{"compound": "ε-tungsten hemicarbide", "method": "DFT-r2SCAN", "density [g/cm³]": 16.82, "energy above competing phases [meV/atom]": 127, "states at Fermi level [per eV per atom]": 0.55, "experiment": "W2C (hexagonal): density 17.27 g/cm³"}
{"compound": "Cd4ZnBe3S8", "space_group": "Pc", "method": "r2SCAN+rVV10", "density [g/cm³]": 4.22, "energy above competing phases [meV/atom]": 23, "cohesive energy [eV/atom]": 3.66}